DFT results

According to HSE06 on r2SCAN geometries, a single interstitial Ni atom in a-WO<sub>3</sub> (defect charge +2, ensemble average over cells) (remark: not checked against measurements; a learned potential made the glass) has a barrier to migrate 10 Å from its lowest site of 1.89 eV.